First-principles data

- amorphous InGaZnO4 with a low mass density of 4.75 g cm⁻³, O atom (bonded to 2 In and 1 Zn; 3.63 Å from the defect) at interstitial H (charge +1; as a hydroxyl; nearest metals Ga at 2.4 Å, Zn at 2.6 Å, In at 2.7 Å, Ga at 3.2 Å and Zn at 3.3 Å): DFT (r2SCAN) (remark: such values missed their lab check; a learned potential made the glass; includes a lasting rearrangement of the glass) ¹⁷O quadrupolar coupling constant C_Q 2.80 MHz, η (EFG) 0.59
- amorphous In-Ga-Zn oxide (In:Ga:Zn = 2:3:1), O atom (bonded to 3 Ga; 3.69 Å from the defect) at interstitial H (charge +1; as a hydroxyl; nearest metals Ga at 2.3 Å, Ga at 2.5 Å, Ga at 2.5 Å, Ga at 2.9 Å and Zn at 3.0 Å): HSE06 on r²SCAN geometries (remark: such values missed their lab check; a learned potential made the glass; includes a lasting rearrangement of the glass) ¹⁷O quadrupolar coupling constant C_Q 5.66 MHz